Task: estimate the r²SCAN result for cubic RhAl (rhodium aluminide) (#221) (under uniaxial tension along [110], all other stress components relaxed).
Answer: lateral strain normal to both the tensile axis and [001] at 1% elongation -0.2 %, lateral strain normal to both the tensile axis and [001] at 2.5% elongation -0.6 %, lateral strain normal to both the tensile axis and [001] at 5% elongation -1.2 % and lateral strain normal to both the tensile axis and [001] at 7.5% elongation -1.6 %

Task: estimate the r²SCAN result for an ordered alloy with W on 1 of 16 Cu sites in Cu (Fm-3m) (neutral Cu15W cell of symmetry Im-3m, in tension along [110], other stresses relaxed).
Answer: transverse strain along [001] at 1% tensile strain -0.9 %, transverse strain along [001] at 2.5% tensile strain -2.3 %, transverse strain along [001] at 5% tensile strain -4.9 %, transverse strain along [001] at 6.2% tensile strain -6.4 %, transverse strain along [001] at 6.9% tensile strain -7.2 % and transverse strain along [001] at 7.5% tensile strain -7.9 %

Task: estimate the r²SCAN result for cubic ZnSe (zinc selenide) (#216) (under uniaxial tension along [111], all other stress components relaxed).
Answer: transverse strain along [1-10] at 1% tensile strain -0.2 %, transverse strain along [1-10] at 2.5% tensile strain -0.6 %, transverse strain along [1-10] at 5% tensile strain -1.0 %, transverse strain along [1-10] at 7.5% tensile strain -1.5 %, transverse strain along [1-10] at 10% tensile strain -1.8 % and transverse strain along [1-10] at 12.5% tensile strain -2.0 %

Task: estimate the r²SCAN result for cubic BaF2 (barium fluoride) (#225) (fluorite structure, uniaxial tension along [110], all other stress components relaxed).
Answer: transverse strain along [001] at 1% tensile strain -0.3 %, transverse strain along [001] at 2.5% tensile strain -0.8 %, transverse strain along [001] at 5% tensile strain -1.5 %, transverse strain along [001] at 7.5% tensile strain -2.1 %, transverse strain along [001] at 10% tensile strain -2.6 % and transverse strain along [001] at 12.5% tensile strain -3.0 %

Task: estimate the r²SCAN result for orthorhombic HfSi2 (hafnium disilicide) (#63) (C49-type, c < a < b, uniaxial tensile stress along [100], other stress components zero) (remark: past the first instability in r2SCAN).
Answer: transverse strain along [010] at 25% tensile strain -9.0 %

Task: estimate the r²SCAN result for tetragonal MgF2 (magnesium fluoride) (#136) (rutile type, tensile loading in the [001] direction, transverse and shear stresses relaxed).
Answer: transverse strain along [100] at 1% tensile strain -0.3 %, transverse strain along [100] at 2.5% tensile strain -0.7 %, transverse strain along [100] at 5% tensile strain -1.3 %, transverse strain along [100] at 7.5% tensile strain -2.0 %, transverse strain along [100] at 10% tensile strain -2.5 % and transverse strain along [100] at 12.5% tensile strain -3.1 %

Task: estimate the r²SCAN result for cubic CuI (copper(I) iodide) (#216) (under uniaxial tension along [111], all other stress components relaxed).
Answer: transverse strain along [1-10] at 13.8% tensile strain -2.7 %, transverse strain along [1-10] at 14.4% tensile strain -2.6 % and transverse strain along [1-10] at 15% tensile strain 0.9 %

Task: estimate the r²SCAN result for hexagonal Ge3N4 (germanium nitride) (#176) (isostructural with β-Si3N4, [10-10] tensile strain under uniaxial stress conditions) (remark: past the peak, where the crystal may have given way).
Answer: transverse strain along [0001] at 23.1% tensile strain -0.8 %

Task: estimate the r²SCAN result for cubic ZnTe (zinc telluride) (#216) (under uniaxial tension along [110], all other stress components relaxed).
Answer: transverse strain along [001] at 30% tensile strain -19.4 % and transverse strain along [001] at 32.5% tensile strain -21.0 %

Task: estimate the r²SCAN result for orthorhombic Si2N2O (disilicon dinitride oxide) (#36) (sinoite structure, axes c < b < a, uniaxial tension along [100], other stresses relaxed).
Answer: lateral strain normal to both the tensile axis and [010] at 15% elongation -2.2 %, lateral strain normal to both the tensile axis and [010] at 17.5% elongation -2.5 %, lateral strain normal to both the tensile axis and [010] at 20% elongation -2.8 %, lateral strain normal to both the tensile axis and [010] at 22.5% elongation -3.0 %, lateral strain normal to both the tensile axis and [010] at 25% elongation -3.3 % and lateral strain normal to both the tensile axis and [010] at 27.5% elongation -3.5 %

Q: What does r²SCAN give for hexagonal SiC (silicon carbide) (#186) (WZ, [2-1-10] tension, other σ_ij = 0)?
A: The lateral strain normal to both the tensile axis and [0001] at 15% elongation is -3.0 %, the lateral strain normal to both the tensile axis and [0001] at 17.5% elongation is -3.5 %, the lateral strain normal to both the tensile axis and [0001] at 20% elongation is -4.1 %, the lateral strain normal to both the tensile axis and [0001] at 22.5% elongation is -4.7 %, the lateral strain normal to both the tensile axis and [0001] at 25% elongation is -5.4 % and the lateral strain normal to both the tensile axis and [0001] at 27.5% elongation is -6.1 %.

Task: estimate the r²SCAN result for cubic Al3Sc (scandium trialuminide) (#221) (L12, pulled along [211], free to relax laterally and in shear).
Answer: transverse strain along [01-1] at 15% tensile strain -1.6 %